Q: What does r²SCAN+rVV10 give for Al1 Na3 Te3 (space group P21/c)?
A: The first-order pressure coefficient of the electronic gap is -31.1 meV/GPa, the calculated volume deformation potential of the band gap a_V is 0.60 eV, the calculated direct-gap volume deformation potential a_V is 0.16 eV and the B is 19.2 GPa.

Task: estimate the DFT (r2SCAN) result for Ti5CN4 (space group R-3m).
Answer: L* 64, a* (CIELAB colour) 23, color parameter b* 12 and chroma C* 26

Task: estimate the DFT (r2SCAN) result for Si2 Sr3 Zn2 (space group C2/m).
Answer: 450 nm reflectance 41 %, 550 nm reflectance 42 %, 633 nm reflectance 44 % and 650 nm reflectance 44 %

Q: What does r²SCAN+U give for Cu1 O5 Pd1 Sr2 (space group Cmc21)?
A: The nearest-neighbour Cu–O distance is 1.82 Å, the nearest-neighbour Pd–O distance is 2.00 Å and the nearest-neighbour Sr–O distance is 2.50 Å.

Task: estimate the DFT (r2SCAN) result for Ag1 Ir3 O9 (space group P21/m).
Answer: 4d orbital population per Ag atom (occupied states) 9.6, occupied Ag 4d band centre relative to E_F -2.42 eV, 5d orbital population per Ir atom (occupied states) 6.3, occupied Ir 5d band centre relative to E_F -4.73 eV, 2p orbital population per O atom (occupied states) 4.8 and occupied O 2p band centre relative to E_F -4.33 eV

Task: estimate the r²SCAN+U shifted to the HSE06 gap result for F5 Fe1 Y1 (space group C2/c).
Answer: optical absorption edge at 1 μm⁻¹ (direct transitions only) 6.15 eV, calculated absorption threshold measured from the band-gap energy 1.79 eV, optical absorption edge at 10 μm⁻¹ (direct transitions only) 8.52 eV, direct optical absorption coefficient α at λ = 589 nm 0.00 per μm and ideal solar cell efficiency η (thickness L = 0.5 μm, direct absorption) 0.0 %

Q: What does DFT (r2SCAN) give for Ge7 Si9 (space group P1)?
A: The shear modulus μ is 63.7 GPa, the modulus of elasticity in tension is 153 GPa, the Poisson ratio is 0.20, the volumetric mass density is 3.73 g cm⁻³, the B is 86.0 GPa and the elastic anisotropy index Aᵁ is 0.26.

Task: estimate the DFT (r2SCAN) result for InAlWO6 (space group P-31c).
Answer: electron effective mass for density of states calculations 1.8 m_0, effective density of states at the conduction band edge at 300 K 5.9e+19 cm^-3, CB1–CB2 separation 0.50 eV, hole eff. mass 2.5 m_0, m*_DOS,h 8.6 m_0 and effective DOS N_v (T = 300 K) 6.3e+20 cm^-3

Task: estimate the DFT (r2SCAN) result for F3 K1 Tl1 (space group P-1).
Answer: 2p orbital population per F atom (occupied states) 5.7 and F 2p-band center vs. VBM (occupied states) -2.65 eV

Task: estimate the DFT (r2SCAN) result for Ag2HgGeSeS3 (space group Cm).
Answer: average Bader charge of Ag 0.42 e, average Bader charge of Hg 0.57 e, average Bader charge of Ge 1.32 e, average Bader charge of Se -0.53 e and average Bader charge of S -0.73 e

Q: What does DFT (r2SCAN) give for B3 Cr1 V1 (space group Cmcm)?
A: The bulk elastic modulus is 259 GPa.

Q: What does DFT (r2SCAN) give for Ca1 Ge1 Pt3 (space group P4mm)?
A: The D(E_F) with spin-orbit interaction is 0.24 per eV per atom.

Q: What does DFT (r2SCAN) give for Ge1 Ru1 Tb1 (space group Pnma)?
A: The absorptive part of the interband relative permittivity at 0.5 eV is 41, the absorptive part of the interband relative permittivity at 0.75 eV is 29, the absorptive part of the interband relative permittivity at 1 eV is 24, the absorptive part of the interband relative permittivity at 1.25 eV is 27, the absorptive part of the interband relative permittivity at 1.5 eV is 22 and the absorptive part of the interband relative permittivity at 2 eV is 17.

Q: What does DFT (r2SCAN) give for Cd1 Ce1 Ni4 (space group F-43m)?
A: The formation energy is -0.3 eV per atom.

Task: estimate the DFT (r2SCAN) result for CeCo9Si4 (space group I4/mcm).
Answer: second-order elastic constant C11 270 GPa, second-order elastic constant C12 212 GPa, second-order elastic constant C13 117 GPa, second-order elastic constant C33 317 GPa, second-order elastic constant C44 80.0 GPa and second-order elastic constant C66 79.7 GPa

Task: estimate the DFT (r2SCAN) result for Ge4 Pt4 Y3 (space group Immm).
Answer: ρλ along the worst axis 37.1 ×10⁻¹⁶ Ω m²